First-principles data

As measured, Ca2MnO4 (K2NiF4 type) has an ordered moment of 2 μB (for Mn, neutron diffraction). Within r2SCAN+rVV10, the calcium manganese oxide Ca$_{2}$MnO$_{4}$ [Cmce, #64] (remark: not the ground state) is found to have a highest spin magnetic moment among all atomic sites of 2.742 μB.
BaCrSeO$_{6}$ [C2, #5] was studied in GGA-PBEsol, where its highest spin magnetic moment among all atomic sites equals 1.803 μB.
A $\mathrm{Re_{Mg}}$ center in orthorhombic MgSiN$_{2}$ (12.5% Re doping) was studied in r2SCAN0 (remark: doubtful: differences from other cells or methods may come from unequal k-meshes, smearings or other settings), where its highest spin magnetic moment among all atomic sites equals 0.487 μB.
Within GGA-PBEsol, a $\mathrm{He_{i}}^{×}$ center in intermetallic PuRhGa [P31m, #157] (cell size N$_{atoms}$ = 27) (remark: not the ground state; doubtful: the result may have an error that comes from the set-up or the analysis) is found to have a highest spin magnetic moment among all atomic sites of 4.565 μB.
Na3VF6 [P21/c] was studied in GGA-PBEsol, where its highest spin magnetic moment among all atomic sites equals 1.602 μB.
Within GGA-PBEsol, Sr$_{3}$LaRuZnO$_{8}$ [Amm2, #38] is found to have a highest spin magnetic moment among all atomic sites of 1.402 μB.
The (001) surface of ScCrO3 [Pnma] (10.0 Å film) was studied in GGA-PBEsol (remark: not the ground state), where its highest spin magnetic moment among all atomic sites equals 2.408 μB.
A neutral Zr vacancy in ZrTiO4 [I41md] (36-atom cell) was studied in r2SCAN meta-GGA (remark: doubtful), where its highest spin magnetic moment among all atomic sites equals 0.948 μB.
The (101) surface of EuFe2P2 [I4/mmm] (10.6 Å film) was studied in r2SCAN meta-GGA (remark: doubtful), where its highest spin magnetic moment among all atomic sites equals 6.794 μB.
Within r2SCAN+rVV10, a $\mathrm{Zn_{Te}}^{×}$ center (site 1 of 2) in beryllium zinc telluride BeZnTe$_{2}$ [Pmc2$_{1}$, #26] (cell size N$_{atoms}$ = 32) (remark: doubtful: the result may have an error that comes from the set-up or the analysis) is found to have a highest spin magnetic moment among all atomic sites of 0.207 μB.
the intermetallic Fe$_{2}$CoNi (11$\bar{2}$0) surface [R3m, #160] (4.9 Å thin film) was studied in r2SCAN+rVV10, where its highest spin magnetic moment among all atomic sites equals 3.220 μB.
Within mTASK, the potassium terbium sulfide KTbS$_{2}$ [R$\bar{3}$m, #166] is found to have a highest spin magnetic moment among all atomic sites of 5.792 μB.
The (010) facet of manganese zinc fluoride MnZnF$_{4}$ [P2$_{1}$/c, #14] (7.2 Å thin film) was studied in HSE06 hybrid DFT (remark: not the ground state), where its highest spin magnetic moment among all atomic sites equals 4.656 μB.
the lithium rhenium iodide Li$_{2}$ReI$_{6}$ [P$\bar{3}$1m, #162] was studied in rVV10 (remark: not the ground state), where its highest spin magnetic moment among all atomic sites equals 2.174 μB.
Within HSE06 hybrid DFT, Cr substituting for Ti in TiPdGe [P31m] (1 in 9) is found to have a highest spin magnetic moment among all atomic sites of 3.871 μB.
Within HSE06+D3, a $\mathrm{Te_{I}}$ center in calcium iodide CaI$_{2}$ [R$\bar{3}$m, #166] (1 out of 24) (remark: doubtful: differences from other cells or methods may come from unequal k-meshes, smearings or other settings) is found to have a highest spin magnetic moment among all atomic sites of 0.555 μB.